Within transition-state theory on r2SCAN+rVV10, the reaction OMe* + aniline → NHPh* + MeOH on (101) face of α-cristobalite (SiO2) bearing 4.9 OCH3 groups per square nanometer (1.63 nm² cell, gas at 10 Pa) (remark: this method missed its lab check on sticking probabilities) is found to have a log10 of the net rate per site in s⁻¹, ignoring competing reactions (150 °C) of -17.6, a log10 of the net rate per site in s⁻¹, ignoring competing reactions (250 °C) of -14.7, a log10 of the net rate per site in s⁻¹, ignoring competing reactions (350 °C) of -12.7 and a log10 of the net rate per site in s⁻¹, ignoring competing reactions (450 °C) of -11.2.